Calculated properties

| compound | symmetry | theory | result |
|---|---|---|---|
| Li2PbGeS4 | I-42m, tetragonal | DFT (r2SCAN) | elastic constant (C11) 73.5 GPa; elastic constant (C12) 22.4 GPa; elastic constant (C13) 32.7 GPa; elastic constant (C33) 51.6 GPa; elastic constant (C44) 20.3 GPa; elastic constant (C66) 25.7 GPa |
| Na3Sn4Cl12 | Im-3, cubic | r2SCAN+rVV10 | mean Bader basin volume (Na) 10.8 Å³; mean Bader basin volume (Sn) 20.3 Å³; mean Bader basin volume (Cl) 34.5 Å³ |
| CaPdZnGa | R3m | DFT (r2SCAN) | permittivity at 633 nm (ε1) -10; permittivity at 633 nm (ε2) 8.1 |
| Na3SmTm2Se6 | C2/m, monoclinic | r2SCAN+rVV10 | electron density of states mass 1.3 m_e; effective density of conduction states at 300 K 3.8e+19 per cm³; distance to the next conduction band 0.47 eV; hole mass 0.76 m_e; hole density of states mass 1.5 m_e; effective density of valence states at 300 K 4.4e+19 per cm³ |